DFT results

According to r2SCAN+rVV10, C10H9I3N2 in P-1, #2 has a m_e* at 2° from b of 0.14 m₀, an effective electron mass at 20° to the a direction of 11 m₀ and an electron effective mass at 7° from the normal to the ab plane of 26 m₀. At the r2SCAN meta-GGA level, Fe2Sm2O3Se2 in I4/mmm, #139 shows an in-plane electron effective mass m*_ab of 13 m₀. At the r2SCAN meta-GGA level, Mg2AsPO7 in Cm shows an effective mass of electrons at an angle of 7° to [10−1] of 0.47 m₀, an electron effective mass at 24° from the normal to the ab plane of 0.54 m₀ and an electron effective mass along the b axis of 0.56 m₀. At the r2SCAN+rVV10 level, Ga2PdBr8 in C2/m, #12 shows an electron effective mass along the b axis of 3.2 m₀ and an effective mass of electrons at an angle of 12° to [101] of 13 m₀. According to r2SCAN meta-GGA, CaHg(SO4)2 in P-3m1 has an in-plane electron effective mass m*_ab of 0.75 m₀ and an effective electron mass in the c direction of 1.1 m₀. At the r2SCAN meta-GGA level, OsNaKO4 in I-4, #82 shows an in-plane electron effective mass m*_ab of 2.8 m₀ and an effective electron mass in the c direction of 5.6 m₀. According to r2SCAN+rVV10, GaLaBa2Se5 in P-1, #2 has a m_e* at 3° from b of 0.42 m₀, a m_n* at 11° to the bc-plane normal of 0.58 m₀ and an electron effective mass at 9° from the normal to the ab plane of 1.5 m₀. At the r2SCAN meta-GGA level, Cr2PbCaO8 in P-3m1, #164 shows an in-plane electron effective mass m*_ab of 1.3 m₀ and an effective electron mass in the c direction of 8.7 m₀. At the r2SCAN+rVV10 level, C16H15BrN2O2 in Cc shows an effective mass of electrons at an angle of 3° to [10−1] of 0.83 m₀ and a m_n* at 20° to the bc-plane normal of 3.5 m₀. At the r2SCAN+rVV10 level, BiSrNaCl6 in P-31c, #163 shows an in-plane electron effective mass m*_ab of 2.8 m₀ and an effective electron mass in the c direction of 8.0 m₀. According to r2SCAN+rVV10, SOCl2 in P2_1/c, #14 has an electron effective mass along the b axis of 2.8 m₀, a m_n* at 3° to the bc-plane normal of 3.9 m₀ and a conduction-band effective mass at 3° from the c axis of 16 m₀. At the r2SCAN meta-GGA level, IrSnAlO6 in P-31c, #163 shows an in-plane electron effective mass m*_ab of 3.2 m₀ and an effective electron mass in the c direction of 31 m₀. According to r2SCAN+rVV10, SmRbS2 in R-3m, #166 has an in-plane electron effective mass m*_ab of 0.50 m₀ and an effective electron mass in the c direction of 0.70 m₀. According to r2SCAN meta-GGA, B-type Er2SiO5 has a conduction-band effective mass at 13° from the c axis of 0.50 m₀ and an electron effective mass perpendicular to that direction of 0.53 m₀. At the r2SCAN+rVV10 level, C13H13N3O2 in P2_1, #4 shows an electron effective mass along the b axis of 2.0 m₀ and a conduction-band effective mass along a of 7.7 m₀. At the r2SCAN meta-GGA level, In2CaF6 in C2/c, #15 shows a conduction-band effective mass at 3° from the c axis of 0.72 m₀, an electron effective mass along the b axis of 3.7 m₀ and a m_n* at 3° to the bc-plane normal of 5.6 m₀. At the r2SCAN+U level, Fr2KMnF6 in I4/mmm shows an in-plane electron effective mass m*_ab of 4.5 m₀. At the r2SCAN+U level, VZrBa2O6 in I4/mmm, #139 shows an in-plane electron effective mass m*_ab of 1.3 m₀ and an effective electron mass in the c direction of 0.61 m₀. At the r2SCAN+rVV10 level, CuK4CsAs2 in P6_3/mmc, #194 shows an in-plane electron effective mass m*_ab of 0.32 m₀ and an effective electron mass in the c direction of 0.19 m₀. At the r2SCAN+rVV10 level, K2Ni(C4O2S2)2·2H2O in P2_1/c, #14 shows an electron effective mass along the b axis of 5.8 m₀ and an electron effective mass perpendicular to the ab plane of 33 m₀. At the r2SCAN+U level, MnSrSeO6 in P312, #149 shows an in-plane electron effective mass m*_ab of 2.1 m₀ and an effective electron mass in the c direction of 4.4 m₀. At the r2SCAN+rVV10 level, GaScTe3 in Pnma, #62 shows an electron effective mass along the b axis of 0.37 m₀, a conduction-band effective mass along a of 0.77 m₀ and an effective electron mass in the c direction of 2.1 m₀. At the r2SCAN+U+rVV10 level, CsLiMnCl6 in P312 shows an in-plane electron effective mass m*_ab of 8.0 m₀ and an effective electron mass in the c direction of 11 m₀. At the r2SCAN meta-GGA level, BaNb2O11P2 in R-3m, #166 shows an in-plane electron effective mass m*_ab of 0.73 m₀ and an effective electron mass in the c direction of 21 m₀. At the r2SCAN meta-GGA level, K2MoO3(SeO3) in P21/c shows an effective mass of electrons at an angle of 5° to [10−1] of 14 m₀, an effective mass of electrons at an angle of 19° to [101] of 21 m₀ and an electron effective mass along the b axis of 24 m₀. According to r2SCAN meta-GGA, KYTe2O6 in Pnma, #62 has an electron effective mass along the b axis of 1.1 m₀, a conduction-band effective mass along a of 1.8 m₀ and an effective electron mass in the c direction of 2.9 m₀. According to r2SCAN+rVV10, bobierrite (Mg3(PO4)2·8H2O) has an effective electron mass along a* of 0.54 m₀, an effective electron mass in the c direction of 0.55 m₀ and an electron effective mass along the b axis of 0.56 m₀. At the r2SCAN+rVV10 level, HgB2F6 in C2/c shows an electron effective mass along the b axis of 0.83 m₀, a conduction-band effective mass at 4° from the c axis of 0.84 m₀ and a m_n* at 4° to the bc-plane normal of 2.8 m₀. According to r2SCAN+rVV10, Sb3AsSe6 in P2_1/m, #11 has an electron effective mass along the b axis of 0.14 m₀, an effective mass of electrons at an angle of 5° to [101] of 0.35 m₀ and an effective mass of electrons at an angle of 2° to [10−1] of 2.1 m₀. According to r2SCAN meta-GGA, InLaTeO6 in P312, #149 has an in-plane electron effective mass m*_ab of 0.52 m₀ and an effective electron mass in the c direction of 0.59 m₀. According to r2SCAN+rVV10, C14H14N8NiO2 in P2_1/c, #14 has an electron effective mass along the b axis of 7.2 m₀, an effective electron mass in the c direction of 16 m₀ and an effective electron mass along a* of 21 m₀. According to r2SCAN meta-GGA, AgRa2F8 in Immm, #71 has an electron effective mass along the b axis of 37 m₀.